{"compound": "reaction Ru(EtCp)(dmpd)* → Ru(cyclo[C(CHCH3)CHCHCHCH])(dmpd)* + H* on Ru(0001) precovered with 3.8 NH per nm²", "system": "1.59 nm² cell, dmpd: 2,4-dimethylpentadienyl", "method": "harmonic transition-state theory on rev-vdW-DF2", "remark": "this method missed its lab check on clean surfaces' barriers; any barrier to entering the layer is left out; may be too fast, as any rise to the separated fragments isn't counted", "log10 of the probability of reaction per impinging gas molecule at 300 °C, provided the layer does not block it": -1.1}
{"compound": "α-cristobalite SiO2(101) with 4.9 Q3 silanols (single Si-OH) per nm²", "system": "reaction O-Hf(C5H5)(NMe2)2* + H2 → O-HfH(C5H5)(NMe2)* + HNMe2 (co-reactant's ligand exchange; following O-H* + HfCp(NMe2)3 → O-Hf(C5H5)(NMe2)2* + HNMe2; the grafted Hf is bonded to one O of the surface), 1.63 nm² cell", "method": "RPBE//r2SCAN+rVV10", "remark": "r2SCAN+rVV10 missed its lab check on barriers; a lower path may exist; other bonds change too", "barrier for the back reaction of the adsorbed products [eV]": 0.92, "energetic span δE, max(Ej − Ei) with state j after state i, desorption included [eV]": 1.42}
{"compound": "otherwise hydrogen-saturated 2×1 silicon (001) surface", "system": "band of the umbrella of CH3 bonded to Si (one mode per cell) at the reacting site after the step SiH3CH3(g) → SiH2CH3* + H* (at the two atoms of one dimer (bare Ge and bare Ge)), 2.4 nm² cell", "method": "GGA-PBEsol", "remark": "not checked against measurements; the product may have lower forms", "IR intensity per cell with the field normal to the surface [km/mol]": 0.1}
{"compound": "Al(CH2CHCH2)I2(ads) → Al(CH2CHCH2)I(ads) + I(ads) on NiAl(110) with mixed Al/Ni termination", "method": "harmonic transition-state theory on r2SCAN+rVV10//rev-vdW-DF2", "remark": "the same calculation in rev-vdW-DF2 missed its lab check on barriers", "log10 of the backward rate constant in site⁻¹ s⁻¹ at 300 °C and unit coverages": 9.6, "log10 γ at 300 °C, γ = reaction probability per gas-surface collision": 0.0}